According to r2SCAN meta-GGA, YSc<sub>3</sub>Zn<sub>4</sub> in #123 has an yttrium electric field gradient (V<sub>zz</sub>) of -2.10 ×10²¹ V/m², an asymmetry parameter η of the Y EFG tensor of 0.00, a zinc electric field gradient (V<sub>zz</sub>) of -0.36 ×10²¹ V/m², an asymmetry parameter η of the Zn EFG tensor of 0.56, a magnitude of e²qQ/h at the Zn site of 1.08 MHz and a maximum zinc nuclear quadrupole resonance (NQR) frequency of 0.306 MHz.

According to r2SCAN+rVV10, Rb<sub>3</sub>Tl<sub>3</sub>CaBr<sub>8</sub> in #166 has a calcium electric field gradient (V<sub>zz</sub>) of 0.097 ×10²¹ V/m², an asymmetry parameter η of the Ca EFG tensor of 0.00, a magnitude of e²qQ/h at the Ca site of 0.095 MHz and a maximum calcium nuclear quadrupole resonance (NQR) frequency of 0.020 MHz.

At the r2SCAN meta-GGA level, LaMgCu<sub>2</sub>Ga<sub>2</sub> in #164 shows a gallium electric field gradient (V<sub>zz</sub>) of 3.96 ×10²¹ V/m², an asymmetry parameter η of the Ga EFG tensor of 0.00, a magnitude of e²qQ/h at the Ga site of 16.4 MHz and a maximum gallium nuclear quadrupole resonance (NQR) frequency of 8.18 MHz.

At the r2SCAN meta-GGA level, Er<sub>2</sub>O<sub>2</sub>S in #164 shows an oxygen electric field gradient (V<sub>zz</sub>) of -1.66 ×10²¹ V/m², an asymmetry parameter η of the O EFG tensor of 0.00, a magnitude of e²qQ/h at the O site of 1.03 MHz, a maximum oxygen nuclear quadrupole resonance (NQR) frequency of 0.308 MHz, a sulfur electric field gradient (V<sub>zz</sub>) of 1.80 ×10²¹ V/m² and an asymmetry parameter η of the S EFG tensor of 0.00.

At the r2SCAN meta-GGA level, Gd3WO6Cl3 in P63/m shows an oxygen electric field gradient (V<sub>zz</sub>) of 3.48 ×10²¹ V/m², an asymmetry parameter η of the O EFG tensor of 0.76, a magnitude of e²qQ/h at the O site of 2.16 MHz, a maximum oxygen nuclear quadrupole resonance (NQR) frequency of 0.593 MHz, a chlorine electric field gradient (V<sub>zz</sub>) of -3.97 ×10²¹ V/m² and an asymmetry parameter η of the Cl EFG tensor of 0.55.

At the r2SCAN meta-GGA level, Sr<sub>2</sub>Ni<sub>5</sub>Ge<sub>4</sub> in #69 shows a strontium electric field gradient (V<sub>zz</sub>) of 5.33 ×10²¹ V/m², an asymmetry parameter η of the Sr EFG tensor of 0.47, a magnitude of e²qQ/h at the Sr site of 39.3 MHz, a maximum strontium nuclear quadrupole resonance (NQR) frequency of 6.44 MHz, a germanium electric field gradient (V<sub>zz</sub>) of -7.95 ×10²¹ V/m² and an asymmetry parameter η of the Ge EFG tensor of 0.89.

According to r2SCAN+rVV10, Y3ZrBi5 in P63/mcm has an yttrium electric field gradient (V<sub>zz</sub>) of 1.79 ×10²¹ V/m², an asymmetry parameter η of the Y EFG tensor of 0.89, a zirconium electric field gradient (V<sub>zz</sub>) of -7.43 ×10²¹ V/m², an asymmetry parameter η of the Zr EFG tensor of 0.00, a magnitude of e²qQ/h at the Zr site of 31.6 MHz and a maximum zirconium nuclear quadrupole resonance (NQR) frequency of 9.48 MHz.

According to r2SCAN meta-GGA, Y<sub>2</sub>MgCu in #63 has a copper electric field gradient (V<sub>zz</sub>) of 1.93 ×10²¹ V/m², an asymmetry parameter η of the Cu EFG tensor of 0.09, a magnitude of e²qQ/h at the Cu site of 10.3 MHz and a maximum copper nuclear quadrupole resonance (NQR) frequency of 5.15 MHz.